Pt3ScY2Si4 in P-4m2, No. 115 / DFT-r2SCAN / partial DOS of Y 4d states at EF per eV and Y atom 0.40 / partial DOS of Sc 3d states at EF per eV and Sc atom 0.65 / partial DOS of Pt 5d states at EF per eV and Pt atom 0.19 / partial DOS of Si 3p states at EF per eV and Si atom 0.22
YSc2ZrS4 in P2/m / DFT-r2SCAN / average Bader charge of Y 1.73 e / average Bader charge of Sc 1.63 e / average Bader charge of Zr 1.61 e / average Bader charge of S -1.65 e